First-principles data

r2SCAN gives tetragonal WSi$_{2}$ a density of 9.90 g/cm³, an energy above competing phases of -101 meV/atom, a cohesive energy of 6.08 eV/atom and a states at Fermi level of 0.06 per eV per atom. When it is measured, the density is 9.87 g/cm³ (tetragonal, theoretical density).